Simulation summary

compound & space group & experiment & functional & result \\
\hline
RhAuBi4 & Cm & - & r²SCAN & formation enthalpy -0.06 eV per atom \\
Mn2OTe & P4/mmm & - & r²SCAN & formation enthalpy -1.14 eV per atom \\
strontium hydroxide & P-3m1 & - & r2SCAN+rVV10 & computed ΔE (lowest direct gap − fundamental gap, free-standing 1L) 0.00 eV; IP of the freestanding monolayer 5.32 eV; vacuum-level shift from one side of a freestanding layer to the other 0.00 eV; computed band gap shift of the free-standing single layer relative to the bulk 0.04 eV; 2D magnetization M2D of a freestanding layer 0 μB per nm² \\
alpha-iron(II) sulfate & - & Curie-Weiss temperature = -30.5 K (orthorhombic) & r2SCAN+U fit to orders & spin-wave bandwidth from exchange constants fitted to magnetic orderings 5 meV; paramagnetic Curie temperature θp by total-energy mapping of magnetic orders -21 K; spin-wave speed c from a spin model fitted to the energies of magnetic orderings 1.8 km/s; mean-field Néel temperature T_N from energy mapping 24 K \\
K3TiCl2F4 & I-4m2 & - & r2SCAN+U & formation enthalpy -2.95 eV per atom \\
bismuth chromite & Cmcm & BiCrO3 (perovskite, C2/c): density = 8.715 g/cm³ (from unit-cell volume) & r2SCAN+U & density ρ 8.63 g/cm³; formation energy ΔEcp relative to the most competing phases 70 meV per atom \\
TeOF2 & P21 & - & HSE06 & computed direct band gap 5.79 eV \\
Cs2CuTaSe4 & C2 & - & HSE06 & net spin moment 0.00 μ_B/atom \\
NaLiO & C2/m & - & r²SCAN & net spin moment 0.00 μ_B/atom \\
Ba2NCl & R-3m & - & r²SCAN & net spin moment 0.00 μ_B/atom \\
NaAlTe2 & I-42d & - & HSEsol & computed band gap 3.12 eV \\
W2CoB2 & Immm & - & r²SCAN & rigidity modulus 228 GPa; Young's modulus 564 GPa \\